Compound; Space group; Case; Theory; Remark; Result
monoclinic Ga2O3; -; Mn_Ga, Ga site with 6 O ligands, mean bond length 2.00 Å, net spin moment 3 μB when the charge is +1 and 4 μB when it is 0; HISS; "from an extrapolated curve; such barriers missed their lab check, and real ones can be far lower"; classical capture barrier from the configuration-coordinate curves (electron capture at charge +1) 0.53 eV
adsorbed Al(CH3)3 on Al-terminated θ-CuAl2(001); -; -; detailed balance with unit sticking on r²SCAN+rVV10//rev-vdW-DF2; the same calculation in rev-vdW-DF2 missed its lab check on binding energies; "log10 of the desorption rate constant in s⁻¹ (200 °C) 5.8; log10 of the desorption rate constant in s⁻¹ (300 °C) 7.7; log10 of the desorption rate constant in s⁻¹ (400 °C) 9.1"
reaction IrCp(CO)2* + O* → IrCp(CO)* + CO2* on Ir(111); -; -; rev-vdW-DF2; "this method missed its lab check; only an estimate, as no saddle converged"; activation barrier from the separately adsorbed reactants 0.82 eV
gaseous SCl; -; name: sulfur monochloride; ωB97M-V without VV10//ωB97X-D3(BJ); -; dipole moment 0.03 D
a-Al2O3 on a-InGa3Zn2O8; -; "O atom (bonded to 4 Al at 1.80 to 2.07 Å; 4.6 Å into the amorphous Al2O3 from the interface) in a stack"; r²SCAN ΔSCF on HSE06 geometries; "atoms' shifts narrowly missed their lab check; one small model of the interface; includes this model's interface dipole"; core-level O 1s binding-energy shift (relative to the mean line inside the amorphous InGa3Zn2O8) 0.65 eV
the gas-phase dissociation CF3CF2CH3 → C2F5 + CH3; -; parent molecule: 1,1,1,2,2-pentafluoropropane; CCSD(T)//ωB97X-D3(BJ); not checked against measurements; bond dissociation energy at 0 K 4.26 eV
AlHCl2···Al(CH3)2Cl product complex formed by gas-phase ligand exchange between AlCl3 and AlH(CH3)2; -; singlet state; ωB97X-D3(BJ); -; "Al-Cl distance (bond that the reaction breaks) 2.25 Å; Al-Cl Mayer bond order (bond that the reaction breaks) 0.72; Al-H distance (bond that the reaction breaks) 4.37 Å; Al-H Mayer bond order (bond that the reaction breaks) 0.00; Al-H distance (bond that the reaction forms) 1.56 Å; Al-H Mayer bond order (bond that the reaction forms) 0.96"
gaseous TiF⁻; -; triplet, anion of: titanium monofluoride; ωB97X-D3(BJ); -; "Hirshfeld charge on the Ti atom -0.61 e; Hirshfeld charge on the F atom -0.39 e; Hirshfeld spin population on the Ti atom 1.98; Hirshfeld spin population on the F atom 0.02"
single Ir atom on freestanding 1H-MoSe2 monolayer with one Se vacancy in the top Se layer; -; -; RPBE on r²SCAN+rVV10 geometries; the same calculation in r2SCAN+rVV10 missed its lab check; "binding energy (at its deepest site, against the free atom, positive if bound) 4.68 eV; energy relative to the free atom (at the transition state for passing through) -1.69 eV; energy relative to an adatom on the pristine sheet (at its deepest site) -2.49 eV; energy relative to an adatom on the pristine sheet (at the transition state for passing through) 0.50 eV"
intermetallic ZrCu2Cd; Fm-3m; -; r²SCAN + Boltzmann transport with electron-phonon scattering; this method missed its lab check on Hall coefficients for a constant mean free path; "ordinary weak-field Hall coefficient at 295 K (negative if electron-like) 1.72 ×10⁻¹⁰ m³/C; phonon-limited Hall mobility at 295 K 11 cm²/(V s)"
4H-CSi; P6_3mc; Pt_C, 4H, C(k) site, q = +2, defect concentration 1×10²⁰ cm⁻³, free-carrier scattering neglected, directionally averaged; r²SCAN + T-matrix and Boltzmann transport; "this method missed its lab check on dopants that give free carriers; the defect's scattering is probably a little low"; "lattice thermal conductivity at 200 K 146 W/(m K); lattice thermal conductivity at 400 K 97.4 W/(m K); lattice thermal conductivity at 600 K 74.8 W/(m K)"
amorphous SiO2 with 4.1 OH per 100 Å² of surface; -; "reaction C4H10O3P* + H2O → BuPO3H2 + OH* at a full inhibitor layer of butylphosphonic acid (bound by BuPO3H2 + OH* → PC4H10O3* + H2O; 3.4 per nm²), in-plane cell area 1.45 nm²"; r²SCAN+rVV10; "this method missed its lab check on layers' densities and losses; one patch of a glass that a learned potential made; the saddle covers only part of the step; the slab has a lower form; the top comes before the co-reactant splits"; "activation barrier (from the adsorbed state) 1.29 eV; transition-state energy (relative to the separated reactants) 0.43 eV"
aqueous [Y(OH)(H2O)7]²⁺; -; dodecahedral, singlet; ωB97M-V/SMD//B3LYP-D4 with no outer waters; -; "HOMO energy -10.445 eV; LUMO energy (may be a diffuse state) 0.328 eV; continuum solvation energy -929.4 kJ/mol; dipole moment (about the center of mass) 5.72 D"
diffusion of the Co vacancy along the coincidence interface of Si-terminated CoSi2(111) with Ta-terminated WC-type TaN(0001); -; 7:12 heterointerface supercell, azimuthal angle 10.9°, misfit strain of -2.2% and -2.2% accommodated in TaN; RPBE; "the same calculation in r2SCAN missed its lab check; an idealized interface"; "migration barrier (along [-101]) 2.72 eV; migration barrier (along [1-21]) 2.72 eV; migration barrier in the easiest direction minus the bulk's 0.40 eV; migration barrier in the easiest direction minus the bulk's, plus the segregation energy -0.25 eV"
vacancy-compensated ZrO2:Sr (space group P42/nmc, 6.25 at.% Sr on a cation basis, 3.12% of O sites empty, dopants successively filling neighboring cation planes ⊥ b of the polar phase); -; Zr30Sr2O62 supercell, zero stress; GGA-PBEsol; the same calculation in r2SCAN+rVV10 missed its lab check; energy relative to the polar Pca21 phase -20.9 meV per formula unit
amorphous Si3N4 surface with 4.3 NH2 nm⁻² and 4.3 NH nm⁻²; -; "reaction [CH3O3S]* + Ru(EtCp)2 → EtCp* + [CH3O3S]Ru(EtCp) (Ru(EtCp)2 = bis(ethylcyclopentadienyl)ruthenium) at a full inhibitor layer of methanesulfonic acid (bound by MeSO3H + NH2* → CH3SO3* + NH3; 3.4 per nm²), less one molecule per cell,, A = 1.16 nm², P = 10 Pa"; transition-state theory on optB88-vdW//r²SCAN+rVV10; "not checked against measurements; from a constrained structure, not a true saddle; its edge-sharing tetrahedra may be unusually reactive; one patch of a glass that a learned potential made; the final products' energy is unknown; the slab has a lower form; with estimated vibrations"; "log10 of the net rate per site in s⁻¹, ignoring competing reactions (150 °C) -50.6; log10 of the net rate per site in s⁻¹, ignoring competing reactions (250 °C) -41.2; log10 of the net rate per site in s⁻¹, ignoring competing reactions (350 °C) -34.8"
TiSi2; Fddd; free-standing 1 nm diameter [001] nanowire, with a the shortest axis and c the longest, 48 atoms per repeat, as Ti16Si32; RPBE on rescaled r²SCAN geometries; "partly reconstructed from the ideal cut; functionals differ widely on its moments"; density of states at the Fermi level 0.498 states/(eV atom)
gas-phase reaction Ru(C6H6) + Si(NH2)4 → RuH(NHSi(NH2)3)(C6H6); -; "second reactant: a molecular model of an amino group; surface modeled: silicon nitride"; transition-state theory with Eckart tunneling on PW6B95-D3(BJ)//ωB97X-D3(BJ) (ωB97X-V for some structures); "not checked against measurements; in ωB97M-V at 300 °C it's limited by collisions, so only an upper bound; another of the model's groups binds in the highest saddle, which may lie too low; needs a change of spin, so may be far slower; overstated, as the saddle lies below the reactants"; "log10 of the rate constant in cm³ molecule⁻¹ s⁻¹ (100 °C, singlet path, high-pressure limit) -9.5; log10 of the rate constant in cm³ molecule⁻¹ s⁻¹ (200 °C, singlet path, high-pressure limit) -9.5; log10 of the rate constant in cm³ molecule⁻¹ s⁻¹ (300 °C, singlet path, high-pressure limit) -9.5; log10 of the rate constant in cm³ molecule⁻¹ s⁻¹ (400 °C, singlet path, high-pressure limit) -9.7"
Co-decorated (11-22)[1-100] symmetric tilt grain boundary in hcp Ru; -; replacing Ru, 1.06 solute atoms per nm²; r²SCAN + Landauer transport; "this method missed its lab check on pure metals' clean boundaries; what a magnetic solute adds depends strongly on the functional; the functionals differ on the solute's moment; may not be converged"; "specific resistance added to the clean boundary's 0.030 fΩ m²; specific resistance 0.422 fΩ m²; mean electron reflection probability 41.5 %; Landauer conductance per area 0.9836 ×10¹⁵ S/m²"
non-polar orthorhombic (Pbcn) Hf0.5Zr0.5O2 with Ti on 9.38% of the cation sites; -; stress-free, one quasi-random Zr15Hf14Ti3O64 cell; r²SCAN+rVV10; -; "effective coordination number of O 2.9; mean bond length of O 2.072 Å"
BN; F-43m; As on B's site, charge +2, no free-carrier scattering, 1e20 defects/cm³; HSE06 (partly with r²SCAN force constants) + T-matrix and Boltzmann transport; "the same calculation in r2SCAN missed its lab check on dopants that give free carriers; from a small supercell, whose images affect the defect strongly"; "mean phonon-defect scattering rate from the mass change alone (3 THz) 0.71 ns⁻¹; mean phonon-defect scattering rate from the mass change alone (4 THz) 2.9 ns⁻¹; mean phonon-defect scattering rate from the mass change alone (6 THz) 36 ns⁻¹; mean phonon-defect scattering rate from the mass change alone (8 THz) 460 ns⁻¹; mean phonon-defect scattering rate from the mass change alone (12 THz) 110 ns⁻¹; mean phonon-defect scattering rate from the mass change alone (16 THz) 65 ns⁻¹"
hydrogen-terminated GaN(0001) surface; -; reaction CH3(g) + H* → CH4(g) (abstraction by a radical) at a surface Ga atom, 75% H coverage of the top-layer atoms, lateral cell area 1.05 nm²; r²SCAN+rVV10; this method missed its lab check on barriers; "activation barrier (from the adsorbed state) 0.82 eV; transition-state energy (relative to the separated reactants) -0.07 eV; reverse barrier (from the adsorbed products) 1.39 eV"
W; Im-3m; free-standing (100) slab, 3.01 nm thick,, 19-atomic-layer-thick film; r²SCAN; not checked against measurements; "excess energy over the bulk crystal (0 K) 0.291 eV/atom; excess energy per nominal surface area (0 K) 4.40 J/m²"
low-density amorphous InGaZnO4 (5.53 g/cm³); -; "Ga atom (neighbours O at 1.84, 1.86 and 1.91 Å; nearest metal Zn at 2.70 Å; 1.58 Å from the defect) with the most spin in its sphere at an O vacancy (charge +1; the missing O was bonded to 2 Ga and 3 Zn; nearest metals Ga at 1.6 Å, Zn at 2.3 Å, Zn at 2.4 Å, Ga at 2.4 Å and Zn at 2.4 Å)"; LAK on r²SCAN geometries; "a learned potential made the glass; this form is never the stable one in HSE06"; "net s spin on the atom (in its PAW sphere) 0.087 electrons; net p spin on the atom (in its PAW sphere) 0.083 electrons; net d spin on the atom (in its PAW sphere) 0.014 electrons"
amorphous InGaZnO_x (In/Ga/Zn molar ratio 1/3/2); -; "O atom (bonded to 3 Ga; 3.65 Å from the defect) at an O vacancy holding one H (charge -1; as H on metal; the missing O was bonded to 1 In and 2 Ga; nearest metals Ga at 1.5 Å, Ga at 1.7 Å, In at 2.7 Å, Zn at 3.1 Å and In at 3.5 Å)"; r²SCAN; "such values missed their lab check; a learned potential made the glass; metals trap two of the electrons, and in HSE06 such forms are almost never as stable as charge +1"; "quadrupole coupling C_Q of ¹⁷O 5.08 MHz; field-gradient asymmetry η 0.18"
w-Al0.75Sc0.25N:Ga with Ga at 8.33% of cation sites; -; no applied stress, one SQS realization with cell contents Al32Sc12Ga4N48; r²SCAN+rVV10; -; longitudinal sound speed along c at open circuit 9.09 km/s
H* + Ta(C2H5)I4* → C2H6* + TaI4* on Al-terminated Al3Ta(110); -; -; harmonic transition-state theory on RPBE//rev-vdW-DF2; -; "log10 of the forward rate constant in s⁻¹ (200 °C, per site at unit coverages) 5.9; log10 of the forward rate constant in s⁻¹ (300 °C, per site at unit coverages) 7.1; log10 of the forward rate constant in s⁻¹ (400 °C, per site at unit coverages) 8.0; log10 of the backward rate constant in s⁻¹ (300 °C, per site at unit coverages) -11.7"
tetragonal (P42/nmc) Hf0.5Zr0.5O2 co-doped with 6.25 at.% Al and 6.25 at.% Ta (cation basis); -; epitaxially strained to the (001) plane of the polar phase at -2% biaxial strain, in its own lowest-energy orientation, single Hf14Zr14Al2Ta2O64 SQS; LDA; "the same calculation in r2SCAN+rVV10 missed its lab check; the tetragonal cell is distorted, and is tetragonal only on average"; "mean static permittivity (at fixed strain) 29.0; static permittivity normal to the film (at fixed strain, with its fourfold axis along the film's normal) 18.2; lowest principal static permittivity (at fixed strain) 18.2; middle principal static permittivity (at fixed strain) 31.2; highest principal static permittivity (at fixed strain) 37.6"
gas-phase dissociation Si(SiMe3)F2⁻ → SiF2⁻ + SiMe3; -; -; ωB97M-V//ωB97X-D3(BJ); not checked against measurements; dissociation energy at 0 K 2.70 eV
CH2NH2(ads) → CH2(ads) + NH2(ads) on RuAl(100) with Al termination; -; -; rev-vdW-DF2; "this method missed its lab check; a stray imaginary mode, so a lower structure may lie near"; activation barrier from the adsorbed reactant 1.43 eV
amorphous InGaZnO_x (In/Ga/Zn molar ratio 2/1/1); -; "O atom (bonded to 2 In and 2 Zn; 2.83 Å from the defect) at interstitial H (charge +1; as a hydroxyl; nearest metals Zn at 2.5 Å, In at 2.5 Å, In at 2.6 Å, Ga at 2.7 Å and In at 3.1 Å)"; r²SCAN; "such values missed their lab check; a learned potential made the glass"; "quadrupole coupling C_Q of ¹⁷O -2.48 MHz; field-gradient asymmetry η 0.68"
Si(100)-(2×1), with one H on each dimer atom; -; reaction Si-H* + SiH3Cl → Si-SiH3* + HCl, 1.18 nm² cell; r²SCAN+rVV10; not checked against measurements; "reaction energy (from the separated reactants to the adsorbed products) 0.49 eV; reaction energy (from the separated reactants to the separated products) 0.62 eV; desorption energy of the gaseous product 0.13 eV"